With DD-r2SCANH with spin-orbit coupling, we obtain for Ga2SbAs (I-42d) a DD-r2SCANH minimum direct gap minus fundamental gap of 0.00 eV.